DFT results

a-InGaZnO4 at a low density of 4.75 g/cm³, O atom (bonded to 1 In, 1 Ga and 1 Zn; 2.66 Å from the defect) at an O vacancy holding one H (charge -1; as H on metal; the missing O was bonded to 2 In and 1 Ga; nearest metals Ga at 1.9 Å, In at 2.0 Å, In at 2.2 Å, Zn at 3.3 Å and Zn at 3.4 Å); HSE06 on r2SCAN geometries (remark: such values missed their lab check; a learned potential made the glass; the structure isn't a minimum in HSE06; metals trap two of the electrons, and in HSE06 such forms are almost never as stable as charge +1); nuclear quadrupole coupling constant C_Q of ¹⁷O 5.64 MHz
amorphous In-Ga-Zn oxide (In:Ga:Zn = 3:1:1), O atom (bonded to 2 In, 1 Ga and 1 Zn at 1.85 to 2.23 Å), defect-free, quenched sample 2; r2SCAN with semicore states (remark: such values missed their lab check; a learned potential made the glass); nuclear quadrupole coupling constant C_Q of ¹⁷O 2.94 MHz